crystal; case; functional; remark; Al 2p3/2 XPS binding energy referred to the vacuum level of the surface before adsorption and calibrated to a single measured peak [eV]
bare α-Al2O3(0001); "surface Al atom (bonded to 3 O, and to C of the adsorbate; 0.4 Å above the adsorbate-free surface's top heavy atom; one of 3 alike) beside intact adsorbed AlMe3, coverage 0.73 per nm²"; PBEsol ΔSCF on r2SCAN+rVV10 geometries; "its lab check passed, but had no case like this; its calibration, in a metal, may not carry over; at best metastable, as a reacted form is lower"; 78.77